optB88-vdW gives tellurium substituting for antimony (TeSb) in chalcopyrite SnZnSb2 (on 1 of 16 sublattice sites) (remark: doubtful: it includes the strain energy of another functional's geometry) a substitution energy E_sub of -0.29 eV.
DFT-HSE06 gives the (11-20) ordered CuGa0.5Al0.5O2 surface in P-3m1, #164 (7.3 Å slab) an ionisation energy of 5.55 eV.
DFT (LDA) gives a sheet of ZrSn3S8 in C2/m (1 layer) an ionisation energy of 6.78 eV.
DFT-PBE predicts that the (010) surface of MgCu2TiO4 in C2/m (4.6 Å film) has a theoretical energy gap of 0.24 eV.
PW91 predicts that the (11-20) ZnHgCdSe3 surface in P3m1, #156 (8.4 Å slab) has an ionisation energy of 5.61 eV.
DFT-PBE gives the (010) surface of VWSi4 in Cmmm (15.6 Å film) a density of states within about 0.2 eV of the Fermi energy of 0.529 states/eV per atom.
rev-vdW-DF2 predicts that ordered Ta0.5Nb0.5Mo0.5W0.5Se4 in Pmm2, #25 has a formation enthalpy of -0.72 eV per atom.
PBE+D3(BJ) predicts that the (11-20) surface of Cs2SnF6 in P-3m1 (12.6 Å film) has a theoretical minimum direct band gap of 5.091 eV.
rSCAN gives the (100) ordered PbS0.2Se0.8 surface in Immm, #71 (8.7 Å slab) (remark: doubtful: it includes the strain energy of another functional's geometry) an E_surf of 0.29 J m⁻².
DFT-HSE06 predicts that a two-dimensional crystal of GeP has an ionisation energy of 6.08 eV.
rSCAN gives the (110) surface of B2 TiZn in Pm-3m (8.8 Å film) (remark: doubtful: it includes the strain energy of another functional's geometry) an E_surf of 2.03 J m⁻².
MS2 predicts that Hf3Se5S in P31m (remark: doubtful: it includes the strain energy of another functional's geometry) has a formation enthalpy of -1.41 eV per atom.
DFT-PBE predicts that a neutral hydrogen vacancy defect (VH) (11-fold site) in cotunnite-type CaH2 (supercell size: 48 atoms) has a net spin magnetic moment per cell of 1 Bohr magnetons and a maximum atom-resolved spin moment of 0.030 Bohr magnetons.
rev-vdW-DF2 gives a neutral antimony-on-scandium antisite defect (SbSc) in ScGe2SbTe5 in P3m1, #156 (supercell size: 36 atoms) an average displacement of first-nearest-neighbor atoms away from the defect site of 0.107 Å and a maximum host-atom displacement Δr_max of 0.204 Å.
HSE06@PBE predicts that the (100) ordered Si0.5Ge0.5C surface in P-4m2, #115 (7.9 Å film with H-terminated surfaces) has a theoretical energy gap of 3.05 eV.
DFT-PBE predicts that a neutral gallium vacancy defect (VGa) (site 5 of 5) in Ga5InN6 in P3m1, #156 (supercell size: 36 atoms) has a net spin magnetic moment per cell of 2.999 Bohr magnetons and a maximum atom-resolved spin moment of 0.474 Bohr magnetons.
DFT (LDA) gives titanium substituting for niobium (TiNb) in NbNaO3 in R3c, #161 (on 1 of 8 sublattice sites) a lattice constant a of 5.424 Å, a c lattice constant of 13.50 Å, a ⟨d⟩ from the doped site to its 6 NNs of 1.938 Å and a change in cell volume per atom of -0.595 %.
optB88-vdW predicts that the (110) half-Heusler BiPtLu surface (9.4 Å slab) (remark: doubtful: it includes the strain energy of another functional's geometry) has an E_surf of 1.12 J m⁻².
DFT-r2SCAN gives InGd3N in Pm-3m, #221 a maximum atom-resolved spin moment of 6.929 Bohr magnetons.
DFT-PBE predicts that La substituting for Hf in HfSnS2Se2 in Pm (1 in 4) (remark: doubtful: it includes the strain energy of another functional's geometry) has a substitution energy E_sub of 0.38 eV.
DFT-r2SCAN predicts that the (010) Au2O3 surface in Fdd2, #43 (12.8 Å slab) has an E_surf of 1.42 J m⁻².
DFT-PBE gives the (11-20) surface of Ga3Al2As5 in R3m (4.1 Å film) an EA of 3.65 eV.
DFT-r2SCAN gives a neutral calcium vacancy defect (VCa) in CaLi2SiO4 in I-42m, #121 (supercell size: 32 atoms) a theoretical largest eigenvalue gap in the neighborhood of the Fermi level of 6.114 eV and a theoretical highest occupied to lowest unoccupied eigenvalue gap of 0.023 eV.
MACE-MPA-0 (machine-learned potential) gives Sc2AlInN4 in P2/m an average volume per atom of 11.2 Å³ per atom.